Calculated properties

Q: What does r²SCAN give for Pd7Cd [Fm-3m] (uniaxial strain ε = +2.4% along [110])?
A: The lowest optical phonon at the zone centre (negative if imaginary) is 80.61 cm⁻¹.

Q: What does optPBE-vdW give for Heusler LuPd2Sn?
A: The lowest optical phonon at the zone centre (negative if imaginary) is 75.55 cm⁻¹.

Q: What does PET-MAD-S 1.6 (machine-learned potential) give for Ga2At3 [I41/amd] ((110)-plane biaxial strain: +1.5%, cell clamped out of plane)?
A: The lowest optical phonon at the zone centre (negative if imaginary) is -44.62 cm⁻¹.

Task: estimate the GGA-PBEsol result for zinc-blende boron phosphide [F-43m] (uniaxial strain ε = +1% along [110]).
Answer: lowest optical phonon at the zone centre (negative if imaginary) 797.9 cm⁻¹, mean electronic relative permittivity 9.343 and long-wavelength refractive index (mean over directions) 3.057
As measured, unstrained BP (F-43m) has a refractive index of 3. As measured, unstrained BP (zincblende, F-43m) has an electronic permittivity of 8.6.

Q: What does GGA-PBEsol give for C3Si4Ge7 [R3m]?
A: The lowest optical phonon at the zone centre (negative if imaginary) is 46.76 cm⁻¹.

Task: estimate the r2SCAN+rVV10 result for Pb3Zn2Se5 [R3m] (+1% biaxial strain in the (0001) plane).
Answer: lowest optical phonon at the zone centre (negative if imaginary) 20.59 cm⁻¹

Q: What does GGA-PBEsol give for Nb2WMo [Cmm2]?
A: The lowest optical phonon at the zone centre (negative if imaginary) is 96.59 cm⁻¹, the electron-phonon coupling constant λ is 0.327 and the electrons' mean free path at 300 K is 11.90 nm.

Task: estimate the MACE-MPA-0 (machine-learned potential) result for LaIrRh [Imma].
Answer: lowest optical phonon at the zone centre (negative if imaginary) 73.31 cm⁻¹

Task: estimate the r²SCAN result for BeCd2Se3 [P3m1].
Answer: lowest optical phonon at the zone centre (negative if imaginary) 22.67 cm⁻¹, mean electronic relative permittivity 6.248 and long-wavelength refractive index (mean over directions) 2.499

Task: estimate the EAM (force field) result for γ-MoNi3 (remark: doubtful: it relaxed to a cell whose proportions differ from the given one's by over 8%).
Answer: lowest optical phonon at the zone centre (negative if imaginary) 38.96 cm⁻¹

Task: estimate the PET-OMat-S (machine-learned potential) result for Ga4PSb3 [P3m1] (same cell size and shape as In4PSb3).
Answer: lowest optical phonon at the zone centre (negative if imaginary) 37.55 cm⁻¹

Q: What does MACE-MPA-0+D3(BJ) (machine-learned potential) give for InGa7Se6S2 [P3m1] (uniaxial strain ε = -1% along [11-20])?
A: The lowest optical phonon at the zone centre (negative if imaginary) is 10.96 cm⁻¹.

Q: What does MEAM (force field) give for osbornite (titanium mononitride) (biaxially strained by +2% in the (111) plane)?
A: The lowest optical phonon at the zone centre (negative if imaginary) is 520.7 cm⁻¹.

Task: estimate the rVV10 result for Sn3S5Se [P31m] ((0001)-plane biaxial strain: +1.5%, cell clamped out of plane).
Answer: lowest optical phonon at the zone centre (negative if imaginary) 61.86 cm⁻¹

Q: What does r²SCAN give for Na7NbO6 [R3]?
A: The lowest optical phonon at the zone centre (negative if imaginary) is 73.83 cm⁻¹, the mean electronic relative permittivity is 3.151, the long-wavelength refractive index (mean over directions) is 1.775 and the birefringence (extraordinary less ordinary index) is -0.025.

Task: estimate the GGA-PBEsol result for Cs2AsOF5 [I4mm].
Answer: lowest optical phonon at the zone centre (negative if imaginary) 55.26 cm⁻¹, mean electronic relative permittivity 2.209, long-wavelength refractive index (mean over directions) 1.486 and birefringence (extraordinary less ordinary index) 0.006

Q: What does GGA-PBEsol give for Cd2HgS2Te [Imm2] (-1.5% biaxial strain in the (010) plane)?
A: The lowest optical phonon at the zone centre (negative if imaginary) is 28.32 cm⁻¹.

Q: What does GGA-PBEsol give for HfPt2B2 [I4/mmm]?
A: The lowest optical phonon at the zone centre (negative if imaginary) is 34.87 cm⁻¹.

Task: estimate the PET-MAD-S 1.6 (machine-learned potential) result for SrPtO3 [P63mc] (same cell size and shape as SrNiO3).
Answer: lowest optical phonon at the zone centre (negative if imaginary) -32.11 cm⁻¹

Q: What does PET-OMat-S (machine-learned potential) give for Ag2CuAl3 [Cmmm] (same cell size and shape as Ru2CuAl3)?
A: The lowest optical phonon at the zone centre (negative if imaginary) is 63.60 cm⁻¹.

Q: What does GGA-PBEsol give for BaAlSnH [P3m1]?
A: The lowest optical phonon at the zone centre (negative if imaginary) is 101.5 cm⁻¹.

Task: estimate the HSE result for BeZn4S5 [I-4m2].
Answer: lowest optical phonon at the zone centre (negative if imaginary) 72.60 cm⁻¹

Q: What does GGA-PBEsol give for Mg3STe2 [P-3m1]?
A: The lowest optical phonon at the zone centre (negative if imaginary) is 67.33 cm⁻¹.

Task: estimate the GGA-PBEsol result for Sr2OPo [P4/nmm].
Answer: lowest optical phonon at the zone centre (negative if imaginary) 38.98 cm⁻¹, mean electronic relative permittivity 6.081 and long-wavelength refractive index (mean over directions) 2.466